Calculated properties

Q: What does LDA give for polar orthorhombic (Pca21) HfO2 with Mg on 6.25% of the cation sites and W on 6.25% of the cation sites (fully relaxed, one Hf28Mg2W2O64 SQS, uniform switching through the tetragonal P4_2/nmc structure) (remark: not checked against measurements; the tetragonal structure is distorted)?
A: The activation barrier for ferroelectric switching is 63.2 meV per formula unit, the ΔE between final and initial polarization states, E_final − E_initial, with dopants kept on their original sites is -3.5 meV per formula unit and the half of the polarisation reversal 2P_s along the c-axis is 56.6 μC/cm².